First-principles data

| compound | space group | system | method | remark | largest single-site spin moment (m_max) [Bohr magnetons] |
|---|---|---|---|---|---|
| H4Pb2CuO4Cl2 | P4mm | - | TASK | - | 0.673 |
| Ca2MnBr6 | R-3 | - | vdW-DF-C09 | - | 4.611 |
| CrAsS4 | - | isolated sheet, fixed CrPS4 cell | DFT (LDA) | - | 2.985 |
| CaBi3Fe3TiO12 | R3 | - | DFT (r2SCAN) | - | 4.018 |
| Fe2Te3O12 | P21/c | - | HISS | not the ground state | 4.284 |
| C4H12Br4FeP | F-43m | at 1.5 GPa | DFT (r2SCAN) | - | 3.819 |
| CoGeF4 | C2/c | at 3 GPa | BEEF-vdW | - | 2.685 |
| CoAl2 | I4/mmm | fixed RuAl2 cell | HISS | - | 1.427 |